First-principles data

compound	space group	case	theory	remark	substitution energy [eV]
Ga2In2PAs3	Pm, no. 6	Si_As (site 6 of 6), 1 out of 12	HSE06	doubtful: it includes the strain energy of another functional's geometry	1.84
MgSr2TeO6	C2/m, no. 12	S_O (5-fold site), 1 out of 24	MS1	doubtful: it includes the strain energy of another functional's geometry	4.02
MgCuIn4	I4/mcm	Cd substituting for Mg, 1 in 4	HSE06	-	0.23
NbSeO5	P1, no. 1	Bi_Nb (6-fold site), 1 out of 4	PET-OMAD-S (machine-learned potential)	-	6.83
MoWGeSi3	P4mm, no. 99	Sn_Si (next to 4 Ge, 1 Mo, 1 Si and 4 W), 1 out of 12	LDA	doubtful: it includes the strain energy of another functional's geometry	1.79
Ta2SnO6	C2/c	Pb substituting for Sn, 1 in 4	r2SCAN-L	doubtful: it includes the strain energy of another functional's geometry	-0.29
InTlCu2S4	I-4, no. 82	Ti_In, 1 out of 4	HSE06	doubtful: it includes the strain energy of another functional's geometry	-0.91
Y4SiSb2	I-42d	Hf substituting for Y, 1 in 16	SevenNet-0 (machine-learned potential)	-	1.06
V6MnIn	Pm-3	Zn substituting for Mn, 1 in 4	PBEsol	-	0.38
TiSnTaSe6	P3m1	Al substituting for Sn, 1 in 4	r2SCAN	doubtful: it includes the strain energy of another functional's geometry	-1.16
Al3Y2Si2	C2/m, no. 12	Zr_Y, 1 out of 8	r2SCAN+SOC	doubtful: it includes the strain energy of another functional's geometry	0.21
GaMo2C MAX phase	-	Pd_Ga, 1 out of 8	TM	doubtful: it includes the strain energy of another functional's geometry	0.58
NbInO4	P2/c, no. 13	Lu_Nb, 1 out of 4	r2SCAN+D3(BJ)-ATM	-	3.64
Ru2SrBaO6	I-42m, no. 121	Sb_Ru, 1 out of 6	PBEsol	doubtful	-1.03
WC-type NbN	P-6m2, no. 187	Lu_Nb, 1 out of 18	MACE-MPA-0 (machine-learned potential)	-	0.20
Cr2TiNbN4	P1	Cl substituting for N (site 5 of 8), 1 in 16	SevenNet-l3i5 (machine-learned potential)	doubtful	1.71
AgAuHf	P4/nmm, no. 129	Ni_Au, 1 out of 8	PBEsol	-	0.65
WC-type MoC	-	Ga_Mo, 1 out of 18	SOGGA	-	4.24
Pt5Zr3	P4/mmm, no. 123	Na_Zr (14-fold site), 1 out of 12	optPBE-vdW	doubtful: it includes the strain energy of another functional's geometry	2.62
Rh3CaO4	Pm-3n, no. 223	B_O, 1 out of 16	r2SCAN	-	3.56
BiRu2Ba3O9	P-3m1, no. 164	B_O (next to 1 Ru), 1 out of 18	SevenNet-0 (machine-learned potential)	-	5.37
AlWTaTi	F-43m, no. 216	Zr_Ti, 1 out of 8	BEEF-vdW	-	0.40
PtPdGe	P6_3mc, no. 186	Al_Ge, 1 out of 12	HSE06	doubtful: it includes the strain energy of another functional's geometry	-0.99
AlIn3Sc4N8	Pmm2, no. 25	P_N (site 3 of 6), 1 out of 16	SevenNet-l3i5 (machine-learned potential)	-	2.16